Computed values

Task: estimate the mBEEF result for the zinc-blende ZnPo (110) surface (film thickness 20.0 Å).
Answer: ionization potential 4.9 eV

Task: estimate the r2SCAN result for the Cu2CdSiS2Se2 (110) surface [Fmm2] (film thickness 13.9 Å).
Answer: ionization potential 5.6 eV